Simulation summary

- AgHf4C2S [P-6m2]: HSE03 atomic volume 15.9 A^3/atom
- AgCuNb [P6_3/mmc]: RPA@r²SCAN formation energy per atom 0.14 eV/atom
- MgScTi [P4/nmm], on the lattice of MgScZr: r2SCAN meta-GGA average nearest-neighbor distance ⟨dNN⟩ 3.091 Å, average distance from the Ti site to its 12 nearest neighbors 3.091 Å
- CrRb2F5 [P4/mmm], +4.5% equibiaxial strain in (001), other strain components zero: HSE06 hybrid DFT frequency of the highest optical mode at Γ in the computed cell 597.5 1/cm, max. atomic spin moment ms 2.570 Bohr magnetons, energy relative to the unstrained structure 10.31 meV/atom, mean in-plane stress σ∥ (positive = tensile) 1.713 GPa
- BaPtGa2 [R-3m]: HSE12s electronic DOS in a window of about ±0.2 eV centered on the Fermi energy 0.656 states/eV per atom, average Fermi velocity 5.173 10⁵ m/s
- B2PAs [I-42d]: evGW0@PBEsol theoretical lowest direct band-gap energy E_dir 2.026 eV
- HfV2C [Cmmm]: DFT (PBEsol) (remark: without LO-TO splitting) ω_max(Γ) 717 1/cm
- Ni2Pt3Ba [P6/mmm]: DFT (PBEsol) elastic stiffness constant C33 279.6 GPa, elastic stiffness constant C44 77.70 GPa, VRH Poisson's ratio 0.301, longitudinal sound velocity vl (polycrystalline) 4.381 km/s, vt (polycrystal) 2.338 km/s, Debye temperature from elastic wave velocities 302.2 K
- NaLi2MoF6 [R-3], -1.5% uniaxial strain along [0001]: mBJ net magnetization 0.30 μB/atom
- Ga3Co4Ge [P4/mmm]: AM05 electronic DOS in a window of about ±0.2 eV centered on the Fermi energy 0.600 states/eV per atom, spin polarisation in the vicinity of the Fermi level 29.45 %, max. atomic spin moment ms 0.541 Bohr magnetons
- ordered Sn0.125Si0.875 [Cm], biaxial ε∥ = -0.8%, (001) plane: GW (G0W0@HSE06) theoretical band-gap energy 0.83 eV
- ordered Zr0.5Ti0.5Sb [R-3m]: OFR2 atomic volume 22.9 A^3/atom
- Al3InZn [Cm]: OFR2 electronic DOS in a window of about ±0.2 eV centered on the Fermi energy 0.411 states/eV per atom
- Co3Ge [Pm-3m]: r2SCAN meta-GGA (remark: doubtful) atomic volume 11.6 A^3/atom
- CuAg3 [Pm-3m]: r2SCAN meta-GGA electronic DOS in a window of about ±0.2 eV centered on the Fermi energy 0.258 states/eV per atom
- In3V2 [C2/m]: SevenNet-l3i5 (machine-learned potential) (remark: doubtful: it relaxed to a cell whose proportions differ from the given one's by over 8%; without LO-TO splitting) ω_max(Γ) 308 1/cm
- Ga3InNAs3 [Cm]: DFT (PBEsol) formation energy per atom -0.12 eV/atom
- AgCu3Cs4 [Pmm2], biaxial ε∥ = +1%, (001) plane: r²SCAN+D3(BJ)-ATM atomic volume 38.8 A^3/atom
- InAl3N2As2 [P3m1]: r2SCAN meta-GGA formation energy per atom -0.43 eV/atom
- K2HOCl [P2_1/m], +1% axial strain in the [001] direction: r2SCAN meta-GGA total (electronic + ionic) dielectric constant 5.9
- ordered Mg0.4Zn0.6S0.4Se0.6 [R3m]: r2SCAN meta-GGA atomic volume 22.7 A^3/atom
- Cd2GeS4 [I-4]: r2SCAN meta-GGA formation energy per atom -0.65 eV/atom
- Ca4OS3 [Pmn2_1]: DFT-LDA theoretical lowest direct band-gap energy E_dir 2.665 eV
- VFe3 [Pm-3m], +0.5% uniaxial strain along [111]: DFT (PBEsol) (remark: doubtful) net magnetization 0.67 μB/atom